DFT results

At the PBEsol+D3 level, monoclinic Sn4Ge2Si3C3 (space group No. 8) shows a density of states N(E) averaged over approximately EF ± 0.4 eV of 0.190 states/eV per atom.
At the hybrid DFT (HSE06) level, tetragonal ordered CsNaSe0.5Te0.5 (space group No. 99) shows a ΔEf of -1.17 eV/atom.
According to DFT (LDA), tetragonal Zr5Ga (space group No. 123) has a theoretical band gap of 0.00 eV.
At the HISS+SOC level, InGaB3As5 (space group Cm) shows a theoretical band gap of 0.99 eV.
According to DFT (r2SCAN), Ta3Nb5Au2 (space group Amm2) has a volume per atom of 17.8 Å³ per atom.
According to hybrid DFT (HSE06), tetragonal AgCuIn2Te4 (space group No. 121) has a volume per atom of 32.2 Å³ per atom.
At the hybrid DFT (HSE06) level, tetragonal ordered Na0.5Li0.5InSe2 (space group No. 82) (cell parameters taken from NaLiGa2Se4) shows a theoretical band gap of 2.69 eV.
According to DFT (r2SCAN), monoclinic KLaTi2O6 (space group No. 12) (under uniaxial strain of +1% in the [010] direction) has a volume per atom of 17.0 Å³ per atom.